α-quartz SiO2(10-10) with a vicinal silanol density of 7.6 nm⁻², etch step (*O)SiF3 + HF(g) → *OH + SiF4(g) (HF breaking the last Si-O back bond, with a neighbouring group of the surface as the proton's relay; once the site has reacted with 2 HF), 1.31 nm² cell | HSE06-D3(BJ)//r2SCAN+rVV10 (remark: r2SCAN+rVV10 missed its lab check on barriers; a better way to the gas may need less; a higher saddle may lie on the way; other bonds change too; the saddle covers only a later part of the step) | overall activation barrier including desorption (largest uphill energy difference from any state to a later one) 0.77 eV